Computed values

Task: estimate the transition-state theory with Eckart tunneling on r2SCAN-D4//ωB97X-D3(BJ) result for the gas-phase ligand exchange Co(tmeda)Cl2 + SiH2I2 → Co(tmeda)ClI + SiH2ClI (tmeda: tetramethylethylenediamine) (remark: not checked against measurements).
Answer: log₁₀ of the second-order rate constant (cm³ molecule⁻¹ s⁻¹) in the infinite-pressure limit at 100 °C -22.9, log₁₀ of the second-order rate constant (cm³ molecule⁻¹ s⁻¹) in the infinite-pressure limit at 200 °C -21.5, log₁₀ of the second-order rate constant (cm³ molecule⁻¹ s⁻¹) in the infinite-pressure limit at 300 °C -20.6 and log₁₀ of the second-order rate constant (cm³ molecule⁻¹ s⁻¹) in the infinite-pressure limit at 400 °C -20.0

Q: What does transition-state theory with Eckart tunneling on r2SCAN-D4//ωB97X-D3(BJ) give for the gas-phase addition OsO4 + HBr → OsO3(OH)Br (remark: not checked against measurements; may be far slower at low pressure)?
A: The log₁₀ of the second-order rate constant (cm³ molecule⁻¹ s⁻¹) in the infinite-pressure limit at 100 °C is -21.2, the log₁₀ of the second-order rate constant (cm³ molecule⁻¹ s⁻¹) in the infinite-pressure limit at 200 °C is -19.4, the log₁₀ of the second-order rate constant (cm³ molecule⁻¹ s⁻¹) in the infinite-pressure limit at 300 °C is -18.2 and the log₁₀ of the second-order rate constant (cm³ molecule⁻¹ s⁻¹) in the infinite-pressure limit at 400 °C is -17.3.

Task: estimate the transition-state theory with Eckart tunneling on PW6B95-D3(BJ)//ωB97X-D3(BJ) result for the gas-phase formation of Zn(SiCl₃)Cl and SiCl₄ from ZnCl₂ and Si₂Cl₆ by silylation (remark: not checked against measurements).
Answer: log₁₀ of the second-order rate constant (cm³ molecule⁻¹ s⁻¹) in the infinite-pressure limit at 100 °C -32.9, log₁₀ of the second-order rate constant (cm³ molecule⁻¹ s⁻¹) in the infinite-pressure limit at 200 °C -28.9, log₁₀ of the second-order rate constant (cm³ molecule⁻¹ s⁻¹) in the infinite-pressure limit at 300 °C -26.3 and log₁₀ of the second-order rate constant (cm³ molecule⁻¹ s⁻¹) in the infinite-pressure limit at 400 °C -24.4

Task: estimate the transition-state theory with Eckart tunneling on r2SCAN-D4//ωB97X-D3(BJ) result for the gas-phase abstraction Cu(hfac)(cod) + OH → Cu(cyclo[CH2CH2CHCHCH2CHCHCH])(hfac) + H2O (cod: 1,5-cyclooctadiene, hfac: hexafluoroacetylacetonate) (remark: not checked against measurements; overstated, as the saddle lies below the reactants).
Answer: log₁₀ of the second-order rate constant (cm³ molecule⁻¹ s⁻¹) in the infinite-pressure limit at 100 °C -9.3, log₁₀ of the second-order rate constant (cm³ molecule⁻¹ s⁻¹) in the infinite-pressure limit at 200 °C -9.2, log₁₀ of the second-order rate constant (cm³ molecule⁻¹ s⁻¹) in the infinite-pressure limit at 300 °C -9.2 and log₁₀ of the second-order rate constant (cm³ molecule⁻¹ s⁻¹) in the infinite-pressure limit at 400 °C -9.2

Task: estimate the transition-state theory with Eckart tunneling on PW6B95-D3(BJ)//ωB97X-D3(BJ) result for the gas-phase protolysis Ru(C2H5)Cp(CO)2 + CH3CH2OH → Ru(CH3CH2O)Cp(CO)2 + C2H6 (remark: the same calculation in ωB97M-V missed its lab check on rates).
Answer: log₁₀ of the second-order rate constant (cm³ molecule⁻¹ s⁻¹) in the infinite-pressure limit at 100 °C -43.8, log₁₀ of the second-order rate constant (cm³ molecule⁻¹ s⁻¹) in the infinite-pressure limit at 200 °C -37.8, log₁₀ of the second-order rate constant (cm³ molecule⁻¹ s⁻¹) in the infinite-pressure limit at 300 °C -33.9 and log₁₀ of the second-order rate constant (cm³ molecule⁻¹ s⁻¹) in the infinite-pressure limit at 400 °C -31.1

Task: estimate the transition-state theory with Eckart tunneling on ωB97M-V//ωB97X-D3(BJ) result for the reaction of Pt(CH₂CHCH₂)₂ with CH₃SH to form Pt(CH₂CHCH₂)(CH₃S) and CH₃CHCH₂ in the gas phase (remark: this method missed its lab check on rates).
Answer: log₁₀ of the second-order rate constant (cm³ molecule⁻¹ s⁻¹) in the infinite-pressure limit at 100 °C -16.6, log₁₀ of the second-order rate constant (cm³ molecule⁻¹ s⁻¹) in the infinite-pressure limit at 200 °C -16.2, log₁₀ of the second-order rate constant (cm³ molecule⁻¹ s⁻¹) in the infinite-pressure limit at 300 °C -15.9 and log₁₀ of the second-order rate constant (cm³ molecule⁻¹ s⁻¹) in the infinite-pressure limit at 400 °C -15.6

Q: What does transition-state theory with Eckart tunneling on ωB97M-V//ωB97X-D3(BJ) give for the gas-phase formation of SiHI₂SiCl₃ and H₂ from SiH₂I₂ and SiHCl₃ by silylation (remark: not checked against measurements)?
A: The log₁₀ of the second-order rate constant (cm³ molecule⁻¹ s⁻¹) in the infinite-pressure limit at 100 °C is -53.2, the log₁₀ of the second-order rate constant (cm³ molecule⁻¹ s⁻¹) in the infinite-pressure limit at 200 °C is -45.1, the log₁₀ of the second-order rate constant (cm³ molecule⁻¹ s⁻¹) in the infinite-pressure limit at 300 °C is -39.8 and the log₁₀ of the second-order rate constant (cm³ molecule⁻¹ s⁻¹) in the infinite-pressure limit at 400 °C is -36.1.

Q: What does transition-state theory with Eckart tunneling on r2SCAN-D4//ωB97X-D3(BJ) give for the gas-phase ligand exchange TiBr4 + GeH4 → TiHBr3 + GeH3Br (remark: not checked against measurements)?
A: The log₁₀ of the second-order rate constant (cm³ molecule⁻¹ s⁻¹) in the infinite-pressure limit at 100 °C is -32.0, the log₁₀ of the second-order rate constant (cm³ molecule⁻¹ s⁻¹) in the infinite-pressure limit at 200 °C is -27.9, the log₁₀ of the second-order rate constant (cm³ molecule⁻¹ s⁻¹) in the infinite-pressure limit at 300 °C is -25.2 and the log₁₀ of the second-order rate constant (cm³ molecule⁻¹ s⁻¹) in the infinite-pressure limit at 400 °C is -23.2.